Relaxed structures from a DFT study of these cases:
- a 2-atom In cluster on Rh(111)
- a single In adatom on Rh(111)
- a 3-atom In cluster on Rh(111)
- a 4-atom In cluster on Rh(111)
- a 5-atom In cluster on Rh(111)
- a 6-atom In cluster on Rh(111)

They can include metastable forms and reference structures, such as a clean host or a free molecule. Learned potentials proposed many of the starting structures, and made any amorphous part.

A slab (In4Rh64), relaxed in PBEsol with the first 32 atoms held:
68
Lattice="10.692 0 0 5.346 9.2596 0 0 0 25.047" pbc="T T F"
Rh 1.336 0.772 1.996
Rh 4.01 0.772 1.996
Rh 6.682 0.772 1.996
Rh 9.356 0.772 1.996
Rh 2.673 3.087 1.996
Rh 5.346 3.087 1.996
Rh 8.019 3.087 1.996
Rh 10.692 3.087 1.996
Rh 4.01 5.401 1.996
Rh 6.682 5.401 1.996
Rh 9.356 5.401 1.996
Rh 12.028 5.401 1.996
Rh 5.346 7.716 1.996
Rh 8.019 7.716 1.996
Rh 10.692 7.716 1.996
Rh 13.365 7.716 1.996
Rh 2.673 1.543 4.178
Rh 5.346 1.543 4.178
Rh 8.019 1.543 4.178
Rh 10.692 1.543 4.178
Rh 4.01 3.858 4.178
Rh 6.682 3.858 4.178
Rh 9.356 3.858 4.178
Rh 12.028 3.858 4.178
Rh 5.346 6.173 4.178
Rh 8.019 6.173 4.178
Rh 10.692 6.173 4.178
Rh 13.365 6.173 4.178
Rh 6.682 8.488 4.178
Rh 9.356 8.488 4.178
Rh 12.028 8.488 4.178
Rh 14.702 8.488 4.178
Rh 0.006 0.006 6.332
Rh 2.671 0.001 6.33
Rh 5.338 0 6.328
Rh 8.021 0.002 6.323
Rh 1.337 2.312 6.331
Rh 4.005 2.31 6.329
Rh 6.68 2.316 6.318
Rh 9.357 2.319 6.334
Rh 5.348 4.635 6.326
Rh 8.023 4.638 6.332
Rh 10.694 4.628 6.33
Rh 13.359 4.629 6.333
Rh 4.013 6.941 6.324
Rh 6.693 6.942 6.341
Rh 9.35 6.949 6.325
Rh 12.024 6.94 6.331
Rh 1.336 0.742 8.508
Rh 4.022 0.782 8.484
Rh 6.687 0.776 8.467
Rh 9.341 0.763 8.483
Rh 2.708 3.104 8.505
Rh 5.346 3.084 8.47
Rh 7.994 3.07 8.508
Rh 10.681 3.093 8.496
Rh 4.01 5.402 8.481
Rh 6.665 5.363 8.513
Rh 9.366 5.393 8.487
Rh 12.05 5.413 8.49
Rh 5.302 7.737 8.488
Rh 8.033 7.74 8.522
Rh 10.73 7.741 8.501
Rh 13.366 7.72 8.471
In 1.371 2.305 10.713
In 9.265 3.847 10.745
In 6.492 6.992 10.72
In 9.563 6.982 10.746

A slab (In4Rh64), relaxed in PBEsol with the first 32 atoms held:
68
Lattice="10.692 0 0 5.346 9.2596 0 0 0 25.047" pbc="T T F"
Rh 1.336 0.772 1.996
Rh 4.01 0.772 1.996
Rh 6.682 0.772 1.996
Rh 9.356 0.772 1.996
Rh 2.673 3.087 1.996
Rh 5.346 3.087 1.996
Rh 8.019 3.087 1.996
Rh 10.692 3.087 1.996
Rh 4.01 5.401 1.996
Rh 6.682 5.401 1.996
Rh 9.356 5.401 1.996
Rh 12.028 5.401 1.996
Rh 5.346 7.716 1.996
Rh 8.019 7.716 1.996
Rh 10.692 7.716 1.996
Rh 13.365 7.716 1.996
Rh 2.673 1.543 4.178
Rh 5.346 1.543 4.178
Rh 8.019 1.543 4.178
Rh 10.692 1.543 4.178
Rh 4.01 3.858 4.178
Rh 6.682 3.858 4.178
Rh 9.356 3.858 4.178
Rh 12.028 3.858 4.178
Rh 5.346 6.173 4.178
Rh 8.019 6.173 4.178
Rh 10.692 6.173 4.178
Rh 13.365 6.173 4.178
Rh 6.682 8.488 4.178
Rh 9.356 8.488 4.178
Rh 12.028 8.488 4.178
Rh 14.702 8.488 4.178
Rh 2.678 0.005 6.319
Rh 10.69 0.005 6.32
Rh 4.002 2.321 6.333
Rh 6.684 2.319 6.331
Rh 9.367 2.321 6.333
Rh 12.03 2.324 6.335
Rh 5.346 4.625 6.319
Rh 8.022 4.625 6.32
Rh 10.701 4.626 6.335
Rh 13.359 4.626 6.335
Rh 6.684 6.946 6.321
Rh 9.362 6.947 6.32
Rh 12.03 6.935 6.333
Rh 14.698 6.947 6.319
Rh 10.69 9.258 6.332
Rh 13.37 9.259 6.331
Rh 1.339 0.722 8.472
Rh 4.019 0.766 8.481
Rh 6.685 0.773 8.474
Rh 9.35 0.766 8.481
Rh 2.698 3.075 8.542
Rh 5.358 3.084 8.48
Rh 8.012 3.084 8.481
Rh 10.672 3.075 8.542
Rh 4.056 5.428 8.471
Rh 6.685 5.402 8.469
Rh 9.314 5.428 8.471
Rh 12.031 5.428 8.542
Rh 5.348 7.718 8.469
Rh 8.022 7.718 8.469
Rh 10.692 7.728 8.481
Rh 13.369 7.728 8.48
In 1.341 1.961 10.743
In 2.985 4.811 10.743
In 10.388 4.813 10.743
In 12.032 3.86 13.084

A slab (In4Rh64), relaxed in PBEsol with the first 32 atoms held:
68
Lattice="10.692 0 0 5.346 9.2596 0 0 0 25.047" pbc="T T F"
Rh 1.336 0.772 1.996
Rh 4.01 0.772 1.996
Rh 6.682 0.772 1.996
Rh 9.356 0.772 1.996
Rh 2.673 3.087 1.996
Rh 5.346 3.087 1.996
Rh 8.019 3.087 1.996
Rh 10.692 3.087 1.996
Rh 4.01 5.401 1.996
Rh 6.682 5.401 1.996
Rh 9.356 5.401 1.996
Rh 12.028 5.401 1.996
Rh 5.346 7.716 1.996
Rh 8.019 7.716 1.996
Rh 10.692 7.716 1.996
Rh 13.365 7.716 1.996
Rh 2.673 1.543 4.178
Rh 5.346 1.543 4.178
Rh 8.019 1.543 4.178
Rh 10.692 1.543 4.178
Rh 4.01 3.858 4.178
Rh 6.682 3.858 4.178
Rh 9.356 3.858 4.178
Rh 12.028 3.858 4.178
Rh 5.346 6.173 4.178
Rh 8.019 6.173 4.178
Rh 10.692 6.173 4.178
Rh 13.365 6.173 4.178
Rh 6.682 8.488 4.178
Rh 9.356 8.488 4.178
Rh 12.028 8.488 4.178
Rh 14.702 8.488 4.178
Rh 4.009 2.314 6.328
Rh 6.683 2.323 6.313
Rh 9.357 2.314 6.328
Rh 12.029 2.322 6.329
Rh 5.353 4.626 6.313
Rh 8.012 4.626 6.313
Rh 10.693 4.637 6.327
Rh 13.364 4.637 6.327
Rh 6.683 6.946 6.328
Rh 9.362 6.942 6.327
Rh 14.695 6.942 6.326
Rh 8.026 9.256 6.329
Rh 10.698 9.255 6.327
Rh 13.36 9.255 6.327
Rh 16.032 9.256 6.329
Rh 12.029 6.945 6.358
Rh 1.337 0.772 8.471
Rh 3.999 0.778 8.482
Rh 6.683 0.81 8.474
Rh 9.367 0.778 8.483
Rh 2.674 3.074 8.483
Rh 5.347 3.087 8.469
Rh 8.018 3.087 8.469
Rh 10.692 3.074 8.482
Rh 4.043 5.383 8.474
Rh 6.683 5.4 8.469
Rh 9.323 5.382 8.474
Rh 12.028 5.377 8.54
Rh 5.358 7.723 8.482
Rh 8.008 7.723 8.483
Rh 10.671 7.729 8.539
Rh 13.387 7.728 8.54
In 10.387 6.004 10.749
In 13.666 5.994 10.749
In 12.035 8.838 10.749
In 12.029 6.944 13.101

A slab (In4Rh64, net moment 2.6 μB), relaxed in r2SCAN+rVV10 with the first 32 atoms held:
68
Lattice="10.7147 0 0 5.3573 9.2792 0 0 0 25.1" pbc="T T F"
Rh 1.339 0.774 2
Rh 4.019 0.774 2
Rh 6.696 0.774 2
Rh 9.376 0.774 2
Rh 2.679 3.093 2
Rh 5.357 3.093 2
Rh 8.036 3.093 2
Rh 10.715 3.093 2
Rh 4.019 5.412 2
Rh 6.696 5.412 2
Rh 9.376 5.412 2
Rh 12.054 5.412 2
Rh 5.357 7.732 2
Rh 8.036 7.732 2
Rh 10.715 7.732 2
Rh 13.393 7.732 2
Rh 2.679 1.546 4.187
Rh 5.357 1.546 4.187
Rh 8.036 1.546 4.187
Rh 10.715 1.546 4.187
Rh 4.019 3.866 4.187
Rh 6.696 3.866 4.187
Rh 9.376 3.866 4.187
Rh 12.054 3.866 4.187
Rh 5.357 6.186 4.187
Rh 8.036 6.186 4.187
Rh 10.715 6.186 4.187
Rh 13.393 6.186 4.187
Rh 6.696 8.506 4.187
Rh 9.376 8.506 4.187
Rh 12.054 8.506 4.187
Rh 14.733 8.506 4.187
Rh 2.678 0.005 6.343
Rh 5.358 0.005 6.343
Rh 1.343 2.318 6.344
Rh 6.693 2.318 6.344
Rh 9.375 2.323 6.349
Rh 2.685 4.642 6.34
Rh 5.351 4.642 6.34
Rh 8.03 4.633 6.346
Rh 10.72 4.633 6.346
Rh 6.693 6.962 6.339
Rh 9.375 6.966 6.346
Rh 12.057 6.962 6.339
Rh 5.354 9.274 6.339
Rh 13.396 9.274 6.339
Rh 4.018 2.322 6.355
Rh 4.018 6.956 6.351
Rh 1.314 0.751 8.52
Rh 6.722 0.751 8.52
Rh 9.375 0.771 8.499
Rh 2.658 3.088 8.52
Rh 5.377 3.087 8.52
Rh 8.051 3.093 8.512
Rh 10.699 3.093 8.512
Rh 6.731 5.44 8.516
Rh 9.375 5.416 8.501
Rh 12.019 5.44 8.516
Rh 5.357 7.737 8.503
Rh 8.04 7.731 8.503
Rh 10.71 7.731 8.503
Rh 13.393 7.737 8.503
Rh 4.018 0.769 8.563
Rh 4.018 5.43 8.566
In 2.473 1.508 10.775
In 5.559 1.506 10.775
In 5.565 4.698 10.766
In 13.187 4.7 10.766

A slab (In4Rh64), relaxed in RPBE with the first 32 atoms held:
68
Lattice="10.9002 0 0 5.4501 9.4399 0 0 0 25.5347" pbc="T T F"
Rh 1.362 0.787 2.035
Rh 4.088 0.787 2.035
Rh 6.812 0.787 2.035
Rh 9.538 0.787 2.035
Rh 2.725 3.147 2.035
Rh 5.45 3.147 2.035
Rh 8.175 3.147 2.035
Rh 10.9 3.147 2.035
Rh 4.088 5.506 2.035
Rh 6.812 5.506 2.035
Rh 9.538 5.506 2.035
Rh 12.262 5.506 2.035
Rh 5.45 7.866 2.035
Rh 8.175 7.866 2.035
Rh 10.9 7.866 2.035
Rh 13.625 7.866 2.035
Rh 2.725 1.573 4.259
Rh 5.45 1.573 4.259
Rh 8.175 1.573 4.259
Rh 10.9 1.573 4.259
Rh 4.088 3.933 4.259
Rh 6.812 3.933 4.259
Rh 9.538 3.933 4.259
Rh 12.262 3.933 4.259
Rh 5.45 6.293 4.259
Rh 8.175 6.293 4.259
Rh 10.9 6.293 4.259
Rh 13.625 6.293 4.259
Rh 6.812 8.653 4.259
Rh 9.538 8.653 4.259
Rh 12.262 8.653 4.259
Rh 14.988 8.653 4.259
Rh 2.727 0.007 6.444
Rh 5.448 0.007 6.444
Rh 9.538 2.362 6.446
Rh 2.733 4.718 6.446
Rh 5.442 4.718 6.446
Rh 8.168 4.713 6.442
Rh 10.908 4.714 6.443
Rh 6.808 7.082 6.44
Rh 9.538 7.086 6.442
Rh 12.267 7.082 6.44
Rh 5.449 9.436 6.439
Rh 13.626 9.436 6.439
Rh 1.372 2.362 6.451
Rh 4.088 2.364 6.466
Rh 6.803 2.362 6.451
Rh 4.087 7.071 6.454
Rh 1.34 0.766 8.649
Rh 6.835 0.766 8.649
Rh 9.538 0.786 8.629
Rh 8.193 3.149 8.643
Rh 10.883 3.149 8.643
Rh 6.846 5.532 8.646
Rh 9.538 5.511 8.63
Rh 12.229 5.532 8.646
Rh 5.451 7.873 8.635
Rh 8.181 7.862 8.633
Rh 10.894 7.863 8.633
Rh 13.625 7.873 8.635
Rh 4.088 0.787 8.712
Rh 2.705 3.142 8.688
Rh 5.47 3.142 8.688
Rh 4.088 5.524 8.714
In 2.467 1.478 11.007
In 5.707 1.478 11.006
In 5.71 4.844 10.996
In 13.367 4.845 10.998

A slab (In4Rh64, net moment 1.7 μB), relaxed in r2SCAN+rVV10 with the first 32 atoms held:
68
Lattice="10.7147 0 0 5.3573 9.2792 0 0 0 25.1" pbc="T T F"
Rh 1.339 0.774 2
Rh 4.019 0.774 2
Rh 6.696 0.774 2
Rh 9.376 0.774 2
Rh 2.679 3.093 2
Rh 5.357 3.093 2
Rh 8.036 3.093 2
Rh 10.715 3.093 2
Rh 4.019 5.412 2
Rh 6.696 5.412 2
Rh 9.376 5.412 2
Rh 12.054 5.412 2
Rh 5.357 7.732 2
Rh 8.036 7.732 2
Rh 10.715 7.732 2
Rh 13.393 7.732 2
Rh 2.679 1.546 4.187
Rh 5.357 1.546 4.187
Rh 8.036 1.546 4.187
Rh 10.715 1.546 4.187
Rh 4.019 3.866 4.187
Rh 6.696 3.866 4.187
Rh 9.376 3.866 4.187
Rh 12.054 3.866 4.187
Rh 5.357 6.186 4.187
Rh 8.036 6.186 4.187
Rh 10.715 6.186 4.187
Rh 13.393 6.186 4.187
Rh 6.696 8.506 4.187
Rh 9.376 8.506 4.187
Rh 12.054 8.506 4.187
Rh 14.733 8.506 4.187
Rh 2.684 0.003 6.335
Rh 10.708 0.003 6.335
Rh 12.054 2.329 6.348
Rh 5.357 4.632 6.335
Rh 8.036 4.632 6.334
Rh 10.722 4.635 6.348
Rh 13.385 4.635 6.348
Rh 6.696 6.959 6.338
Rh 9.381 6.962 6.335
Rh 14.726 6.962 6.335
Rh 4.009 2.324 6.351
Rh 6.696 2.322 6.354
Rh 9.383 2.324 6.351
Rh 12.054 6.949 6.351
Rh 10.712 9.277 6.354
Rh 13.396 9.277 6.354
Rh 1.339 0.723 8.488
Rh 4.022 0.767 8.51
Rh 6.696 0.773 8.509
Rh 9.37 0.767 8.509
Rh 5.364 3.091 8.51
Rh 8.028 3.091 8.509
Rh 4.061 5.437 8.488
Rh 6.696 5.411 8.496
Rh 9.331 5.437 8.488
Rh 5.356 7.733 8.496
Rh 8.036 7.733 8.496
Rh 10.712 7.739 8.51
Rh 13.395 7.739 8.51
Rh 2.697 3.082 8.573
Rh 10.695 3.082 8.573
Rh 12.054 5.434 8.573
In 1.339 1.944 10.759
In 3.004 4.828 10.76
In 10.389 4.829 10.759
In 12.053 3.866 13.077

A slab (In4Rh64), relaxed in RPBE with the first 32 atoms held:
68
Lattice="10.9002 0 0 5.4501 9.4399 0 0 0 25.5347" pbc="T T F"
Rh 1.362 0.787 2.035
Rh 4.088 0.787 2.035
Rh 6.812 0.787 2.035
Rh 9.538 0.787 2.035
Rh 2.725 3.147 2.035
Rh 5.45 3.147 2.035
Rh 8.175 3.147 2.035
Rh 10.9 3.147 2.035
Rh 4.088 5.506 2.035
Rh 6.812 5.506 2.035
Rh 9.538 5.506 2.035
Rh 12.262 5.506 2.035
Rh 5.45 7.866 2.035
Rh 8.175 7.866 2.035
Rh 10.9 7.866 2.035
Rh 13.625 7.866 2.035
Rh 2.725 1.573 4.259
Rh 5.45 1.573 4.259
Rh 8.175 1.573 4.259
Rh 10.9 1.573 4.259
Rh 4.088 3.933 4.259
Rh 6.812 3.933 4.259
Rh 9.538 3.933 4.259
Rh 12.262 3.933 4.259
Rh 5.45 6.293 4.259
Rh 8.175 6.293 4.259
Rh 10.9 6.293 4.259
Rh 13.625 6.293 4.259
Rh 6.812 8.653 4.259
Rh 9.538 8.653 4.259
Rh 12.262 8.653 4.259
Rh 14.988 8.653 4.259
Rh 2.728 0.004 6.438
Rh 10.897 0.005 6.438
Rh 6.813 2.364 6.449
Rh 5.447 4.715 6.438
Rh 8.178 4.715 6.438
Rh 6.813 7.08 6.438
Rh 9.543 7.08 6.438
Rh 14.982 7.08 6.438
Rh 10.897 9.438 6.449
Rh 13.629 9.438 6.449
Rh 4.077 2.366 6.452
Rh 9.548 2.366 6.452
Rh 12.263 2.37 6.454
Rh 10.909 4.715 6.454
Rh 13.617 4.715 6.454
Rh 12.263 7.068 6.452
Rh 1.363 0.741 8.639
Rh 4.095 0.78 8.64
Rh 6.813 0.786 8.634
Rh 9.53 0.78 8.64
Rh 5.459 3.143 8.64
Rh 8.166 3.143 8.64
Rh 4.127 5.529 8.639
Rh 6.813 5.507 8.628
Rh 9.498 5.529 8.639
Rh 5.45 7.866 8.628
Rh 8.175 7.866 8.628
Rh 10.898 7.876 8.64
Rh 13.627 7.876 8.64
Rh 2.746 3.135 8.712
Rh 10.88 3.135 8.712
Rh 12.263 5.53 8.712
In 1.362 1.974 10.98
In 3.059 4.913 10.98
In 10.566 4.914 10.98
In 12.263 3.934 13.463

A slab (In5Rh64), relaxed in PBEsol with the first 32 atoms held:
69
Lattice="10.692 0 0 5.346 9.2596 0 0 0 25.047" pbc="T T F"
Rh 1.336 0.772 1.996
Rh 4.01 0.772 1.996
Rh 6.682 0.772 1.996
Rh 9.356 0.772 1.996
Rh 2.673 3.087 1.996
Rh 5.346 3.087 1.996
Rh 8.019 3.087 1.996
Rh 10.692 3.087 1.996
Rh 4.01 5.401 1.996
Rh 6.682 5.401 1.996
Rh 9.356 5.401 1.996
Rh 12.028 5.401 1.996
Rh 5.346 7.716 1.996
Rh 8.019 7.716 1.996
Rh 10.692 7.716 1.996
Rh 13.365 7.716 1.996
Rh 2.673 1.543 4.178
Rh 5.346 1.543 4.178
Rh 8.019 1.543 4.178
Rh 10.692 1.543 4.178
Rh 4.01 3.858 4.178
Rh 6.682 3.858 4.178
Rh 9.356 3.858 4.178
Rh 12.028 3.858 4.178
Rh 5.346 6.173 4.178
Rh 8.019 6.173 4.178
Rh 10.692 6.173 4.178
Rh 13.365 6.173 4.178
Rh 6.682 8.488 4.178
Rh 9.356 8.488 4.178
Rh 12.028 8.488 4.178
Rh 14.702 8.488 4.178
Rh 2.679 0.004 6.319
Rh 8.016 0 6.338
Rh 1.342 2.316 6.322
Rh 4.017 2.316 6.334
Rh 6.679 2.321 6.316
Rh 9.353 2.316 6.333
Rh 2.672 4.63 6.327
Rh 5.349 4.626 6.33
Rh 8.019 4.63 6.342
Rh 10.692 4.63 6.329
Rh 4.019 6.94 6.324
Rh 6.687 6.941 6.333
Rh 9.351 6.939 6.322
Rh 12.024 6.945 6.338
Rh 10.694 9.253 6.333
Rh 16.033 9.257 6.328
Rh 1.338 0.773 8.468
Rh 3.991 0.776 8.482
Rh 6.677 0.759 8.496
Rh 9.377 0.76 8.495
Rh 2.672 3.084 8.476
Rh 5.33 3.078 8.543
Rh 8.029 3.072 8.494
Rh 10.725 3.074 8.497
Rh 3.974 5.416 8.496
Rh 6.685 5.424 8.505
Rh 9.363 5.398 8.526
Rh 12.033 5.396 8.486
Rh 5.34 7.732 8.486
Rh 10.672 7.709 8.51
Rh 13.383 7.711 8.502
Rh 8.017 7.753 8.489
In 5.213 4.819 10.75
In 12.013 8.375 10.736
In 6.74 2.198 10.779
In 9.486 3.702 10.752
In 8.028 6.398 10.757

A slab (In5Rh64), relaxed in PBEsol with the first 32 atoms held:
69
Lattice="10.692 0 0 5.346 9.2596 0 0 0 25.047" pbc="T T F"
Rh 1.336 0.772 1.996
Rh 4.01 0.772 1.996
Rh 6.682 0.772 1.996
Rh 9.356 0.772 1.996
Rh 2.673 3.087 1.996
Rh 5.346 3.087 1.996
Rh 8.019 3.087 1.996
Rh 10.692 3.087 1.996
Rh 4.01 5.401 1.996
Rh 6.682 5.401 1.996
Rh 9.356 5.401 1.996
Rh 12.028 5.401 1.996
Rh 5.346 7.716 1.996
Rh 8.019 7.716 1.996
Rh 10.692 7.716 1.996
Rh 13.365 7.716 1.996
Rh 2.673 1.543 4.178
Rh 5.346 1.543 4.178
Rh 8.019 1.543 4.178
Rh 10.692 1.543 4.178
Rh 4.01 3.858 4.178
Rh 6.682 3.858 4.178
Rh 9.356 3.858 4.178
Rh 12.028 3.858 4.178
Rh 5.346 6.173 4.178
Rh 8.019 6.173 4.178
Rh 10.692 6.173 4.178
Rh 13.365 6.173 4.178
Rh 6.682 8.488 4.178
Rh 9.356 8.488 4.178
Rh 12.028 8.488 4.178
Rh 14.702 8.488 4.178
Rh 2.673 0.003 6.32
Rh 5.344 0 6.322
Rh 8.026 0.007 6.33
Rh 10.684 -0.001 6.33
Rh 1.341 2.316 6.323
Rh 4.014 2.318 6.332
Rh 6.679 2.316 6.326
Rh 9.355 2.313 6.336
Rh 5.344 4.629 6.327
Rh 8.021 4.629 6.338
Rh 10.687 4.628 6.333
Rh 13.365 4.633 6.329
Rh 4.019 6.941 6.34
Rh 6.68 6.938 6.329
Rh 9.35 6.942 6.329
Rh 12.028 6.939 6.324
Rh 6.671 0.734 8.488
Rh 1.345 0.78 8.47
Rh 4.006 0.772 8.471
Rh 9.367 0.762 8.507
Rh 2.672 3.084 8.477
Rh 5.333 3.068 8.542
Rh 8.034 3.077 8.495
Rh 10.729 3.077 8.498
Rh 3.983 5.397 8.529
Rh 6.682 5.409 8.488
Rh 9.363 5.41 8.538
Rh 12.029 5.404 8.481
Rh 10.693 7.715 8.475
Rh 13.322 7.728 8.483
Rh 5.383 7.751 8.509
Rh 8.033 7.753 8.495
In 14.601 7.292 10.735
In 6.827 2.04 10.76
In 9.493 3.732 10.753
In 5.271 4.608 10.785
In 7.892 6.38 10.752

A slab (In5Rh64), relaxed in PBEsol with the first 32 atoms held:
69
Lattice="10.692 0 0 5.346 9.2596 0 0 0 25.047" pbc="T T F"
Rh 1.336 0.772 1.996
Rh 4.01 0.772 1.996
Rh 6.682 0.772 1.996
Rh 9.356 0.772 1.996
Rh 2.673 3.087 1.996
Rh 5.346 3.087 1.996
Rh 8.019 3.087 1.996
Rh 10.692 3.087 1.996
Rh 4.01 5.401 1.996
Rh 6.682 5.401 1.996
Rh 9.356 5.401 1.996
Rh 12.028 5.401 1.996
Rh 5.346 7.716 1.996
Rh 8.019 7.716 1.996
Rh 10.692 7.716 1.996
Rh 13.365 7.716 1.996
Rh 2.673 1.543 4.178
Rh 5.346 1.543 4.178
Rh 8.019 1.543 4.178
Rh 10.692 1.543 4.178
Rh 4.01 3.858 4.178
Rh 6.682 3.858 4.178
Rh 9.356 3.858 4.178
Rh 12.028 3.858 4.178
Rh 5.346 6.173 4.178
Rh 8.019 6.173 4.178
Rh 10.692 6.173 4.178
Rh 13.365 6.173 4.178
Rh 6.682 8.488 4.178
Rh 9.356 8.488 4.178
Rh 12.028 8.488 4.178
Rh 14.702 8.488 4.178
Rh 2.677 0.008 6.32
Rh 5.343 0.001 6.324
Rh 8.024 0.01 6.329
Rh 1.346 2.314 6.32
Rh 4.016 2.318 6.331
Rh 6.68 2.321 6.332
Rh 9.35 2.325 6.338
Rh 2.672 4.626 6.324
Rh 5.35 4.625 6.332
Rh 8.021 4.631 6.338
Rh 10.689 4.628 6.329
Rh 4.021 6.944 6.329
Rh 6.689 6.935 6.337
Rh 9.352 6.943 6.329
Rh 12.026 6.943 6.327
Rh 16.035 9.258 6.333
Rh 6.679 0.722 8.485
Rh 1.34 0.773 8.47
Rh 4.006 0.772 8.477
Rh 9.366 0.756 8.491
Rh 2.671 3.083 8.477
Rh 5.331 3.078 8.544
Rh 8.026 3.079 8.512
Rh 10.732 3.073 8.489
Rh 3.964 5.423 8.485
Rh 6.68 5.411 8.511
Rh 9.367 5.408 8.532
Rh 12.031 5.41 8.479
Rh 5.338 7.733 8.491
Rh 10.7 7.714 8.479
Rh 13.365 7.716 8.473
Rh 8.028 7.758 8.489
In 6.707 2.038 10.73
In 9.564 3.69 10.733
In 5.119 4.793 10.73
In 7.98 6.437 10.733
In 7.338 4.236 12.801

A slab (In5Rh64, net moment 3.3 μB), relaxed in r2SCAN+rVV10 with the first 32 atoms held:
69
Lattice="10.7147 0 0 5.3573 9.2792 0 0 0 25.1" pbc="T T F"
Rh 1.339 0.774 2
Rh 4.019 0.774 2
Rh 6.696 0.774 2
Rh 9.376 0.774 2
Rh 2.679 3.093 2
Rh 5.357 3.093 2
Rh 8.036 3.093 2
Rh 10.715 3.093 2
Rh 4.019 5.412 2
Rh 6.696 5.412 2
Rh 9.376 5.412 2
Rh 12.054 5.412 2
Rh 5.357 7.732 2
Rh 8.036 7.732 2
Rh 10.715 7.732 2
Rh 13.393 7.732 2
Rh 2.679 1.546 4.187
Rh 5.357 1.546 4.187
Rh 8.036 1.546 4.187
Rh 10.715 1.546 4.187
Rh 4.019 3.866 4.187
Rh 6.696 3.866 4.187
Rh 9.376 3.866 4.187
Rh 12.054 3.866 4.187
Rh 5.357 6.186 4.187
Rh 8.036 6.186 4.187
Rh 10.715 6.186 4.187
Rh 13.393 6.186 4.187
Rh 6.696 8.506 4.187
Rh 9.376 8.506 4.187
Rh 12.054 8.506 4.187
Rh 14.733 8.506 4.187
Rh 2.684 0.006 6.336
Rh 1.345 2.319 6.338
Rh 6.691 2.326 6.327
Rh 9.372 2.321 6.346
Rh 5.359 4.635 6.344
Rh 10.714 4.638 6.345
Rh 13.391 4.638 6.343
Rh 4.027 6.954 6.335
Rh 6.7 6.955 6.348
Rh 9.369 6.954 6.333
Rh 10.715 9.271 6.348
Rh 16.066 9.276 6.349
Rh 4.024 2.319 6.354
Rh 8.034 4.639 6.359
Rh 12.047 6.959 6.353
Rh 13.39 9.278 6.354
Rh 1.34 0.774 8.497
Rh 4.001 0.775 8.509
Rh 6.689 0.76 8.52
Rh 9.394 0.761 8.519
Rh 2.676 3.09 8.503
Rh 8.046 3.076 8.52
Rh 10.745 3.08 8.52
Rh 3.978 5.427 8.515
Rh 6.695 5.435 8.535
Rh 12.055 5.408 8.511
Rh 5.349 7.746 8.509
Rh 10.693 7.724 8.535
Rh 13.41 7.726 8.526
Rh 8.035 7.767 8.51
Rh 5.345 3.085 8.568
Rh 9.376 5.408 8.556
In 6.754 2.204 10.799
In 9.515 3.709 10.773
In 5.198 4.82 10.768
In 8.035 6.419 10.777
In 12.047 8.401 10.755

A slab (In5Rh64), relaxed in RPBE with the first 32 atoms held:
69
Lattice="10.9002 0 0 5.4501 9.4399 0 0 0 25.5347" pbc="T T F"
Rh 1.362 0.787 2.035
Rh 4.088 0.787 2.035
Rh 6.812 0.787 2.035
Rh 9.538 0.787 2.035
Rh 2.725 3.147 2.035
Rh 5.45 3.147 2.035
Rh 8.175 3.147 2.035
Rh 10.9 3.147 2.035
Rh 4.088 5.506 2.035
Rh 6.812 5.506 2.035
Rh 9.538 5.506 2.035
Rh 12.262 5.506 2.035
Rh 5.45 7.866 2.035
Rh 8.175 7.866 2.035
Rh 10.9 7.866 2.035
Rh 13.625 7.866 2.035
Rh 2.725 1.573 4.259
Rh 5.45 1.573 4.259
Rh 8.175 1.573 4.259
Rh 10.9 1.573 4.259
Rh 4.088 3.933 4.259
Rh 6.812 3.933 4.259
Rh 9.538 3.933 4.259
Rh 12.262 3.933 4.259
Rh 5.45 6.293 4.259
Rh 8.175 6.293 4.259
Rh 10.9 6.293 4.259
Rh 13.625 6.293 4.259
Rh 6.812 8.653 4.259
Rh 9.538 8.653 4.259
Rh 12.262 8.653 4.259
Rh 14.988 8.653 4.259
Rh 2.731 0.004 6.436
Rh 1.367 2.36 6.437
Rh 6.809 2.366 6.439
Rh 10.897 4.721 6.446
Rh 13.623 4.72 6.442
Rh 4.096 7.075 6.436
Rh 9.532 7.073 6.438
Rh 16.345 9.437 6.445
Rh 8.17 0.002 6.456
Rh 4.097 2.362 6.454
Rh 9.532 2.363 6.453
Rh 5.455 4.715 6.451
Rh 8.173 4.718 6.467
Rh 6.816 7.072 6.454
Rh 12.257 7.08 6.452
Rh 10.903 9.434 6.453
Rh 1.363 0.787 8.626
Rh 4.068 0.79 8.64
Rh 2.722 3.144 8.634
Rh 4.051 5.52 8.648
Rh 12.264 5.502 8.643
Rh 5.442 7.882 8.643
Rh 8.175 7.899 8.647
Rh 6.805 0.767 8.676
Rh 9.558 0.773 8.65
Rh 5.436 3.14 8.713
Rh 8.189 3.131 8.674
Rh 10.93 3.135 8.653
Rh 6.81 5.53 8.689
Rh 9.538 5.502 8.701
Rh 10.88 7.861 8.669
Rh 13.642 7.862 8.66
In 6.855 2.242 11.009
In 9.741 3.766 10.998
In 5.219 4.928 10.998
In 8.186 6.573 11.001
In 12.269 8.462 10.981
